First-principles data

We ran PBEsol on r²SCAN+rVV10 geometries on an unsupported (100) nanosheet comprising 6 cationic layers of antipolar Pbca-HfO2 (planes indexed using lattice constants 10.0, 5.2, 5.0 Å, after adsorption of 1 HF on each face of the 26 Å² cell) (remark: not checked against measurements; the bare film is only metastable) and found that its adsorption energy per HF relative to the bare film (negative if favorable) is -2.305 eV.
When an unsupported 8-cation-layer (011) slab cleaved from ferroelectric o-ZrO2 (Pca21) (polar along c, each face carrying 3 NH3 per 38 Å² surface cell) is calculated with PBEsol on r²SCAN+rVV10 geometries (remark: not checked against measurements; includes the effect of the field from its faces' net charge; the bare film is only metastable; it may have no barrier to the lower form; only metastable), the adsorption energy per NH3 relative to the bare film (negative if favorable) is -0.935 eV.
When a free-standing (001) film of 6 cation layers cut from polar orthorhombic (Pca21) Hf0.5Zr0.5O2 (polar axis c, Hf and Zr in alternate planes, with 3 H2O taken up on each face per 26 Å² cell, faces named by its polarization as cut) is calculated with one-shot HSE06 on r²SCAN+rVV10 orbitals and geometries (remark: the same calculation in r2SCAN+rVV10 missed its lab check; the film left that phase as it relaxed, and what it became depends on the search; rough, as the bare film leaves this phase), the adsorption energy per H2O relative to the bare film (negative if favorable) is -0.953 eV.